Computed values

Crystal & Symmetry & System & Functional & Remark & Result \\
\hline
In2GaAlAs4 & R3m & - & SevenNet-l3i5 (machine-learned potential) & - & volume 26.7 A^3/atom \\
ordered Zr₀.₅Hf₀.₅O₂ & P-4m2 & at a pressure of 9 GPa & PBE & without LO-TO splitting & ω_max(Γ) 670 1/cm \\
Pb₂W & P6₂22 & - & r²SCAN & - & mean density of states in a window of roughly ±0.2 eV centred on E_F 0.577 states/eV per atom \\
SnSi₅Ge₅C & Pm & uniaxial strain ∥ [100]: +2% & GFN1-xTB (tight binding) & - & volume 21.4 A^3/atom \\
GaAl₃Sb₂As₂ & Cmm2 & ε_biax = +1.2% in the (001) plane & PBE & - & hole effective mass (harmonic mean over directions) 0.169 mₑ \\
cubic VCaO₃ & - & - & SCAN & - & mean density of states in a window of roughly ±0.2 eV centred on E_F 0.283 states/eV per atom \\
SnHgPb₄Te₆ & P-3m1 & - & PBE & - & volume 33.9 A^3/atom \\
GaAl2N2As & Imm2 & - & PBE & - & mean density of states in a window of roughly ±0.2 eV centred on E_F 0.142 states/eV per atom; G_H 66.83 GPa; VRH-averaged elastic modulus E 170.1 GPa \\
ZnCo₃C & Pm-3m & - & PBE & - & volume 10.4 A^3/atom \\
bismuth(III) sulfide (Bi₂S₃) & - & freestanding sheet, in-plane strain: -2%, biaxial & PET-OMat-S (machine-learned potential) & - & lowest zone-center optical phonon frequency (negative if imaginary) 31.11 1/cm \\
cubic SrHfO3 & Pm-3m & at 4 GPa & PET-MAD-S 1.6 (machine-learned potential) & - & volume 13.6 A^3/atom \\
Sr₃AsBi & Pm-3m & - & r2SCAN+SOC & - & bulk modulus 30 GPa \\